Calculated properties

Ir2NbTiY in I-4m2, #119 by r²SCAN+SOC → density of states within about 0.4 eV of the Fermi level 0.636 states/eV per atom
CuNi3P4Sr2 in P-4m2, #115, V_P (q = 0) defect (site 1 of 3), supercell size: 30 atoms, reference: pure elements by PBEsol → formation energy 1.55 eV
Ru2CoCuAl2 in P4/mmm, (110) surface, 6.1 Å film by r2SCAN (remark: doubtful) → work function 4.86 eV
S2Se2VW in P3m1, #156, v_S (q = 0) defect (site 3 of 4), supercell size: 36 atoms by r²SCAN+D3(BJ) → density of states within about 0.4 eV of the Fermi level 0.214 states/eV per atom, spin polarisation near the Fermi level 3.49 %, net spin moment of the cell 7.907 μB, largest spin moment on one atom 1.640 μB
LaFePtB2 in F222 by r²SCAN+rVV10 (remark: doubtful: the average over energy may be far from the value at the Fermi level itself, and can even change the other way) → density of states within about 0.4 eV of the Fermi level 0.432 states/eV per atom
Hf3NZr in Pm-3m, #221 by r²SCAN+D3(BJ) → density of states within about 0.4 eV of the Fermi level 0.794 states/eV per atom
BaGa4O7 in C2/c, #15, V_O (q = 0) defect (site 4 of 4), supercell size: 24 atoms by LDA → calculated widest gap near the Fermi level 2.375 eV, calculated gap between filled and empty levels 2.375 eV
AgBaPdZn in R3m, #160, (11-20) face, 6.7 Å thick film by HSE06 → calculated band gap 0.00 eV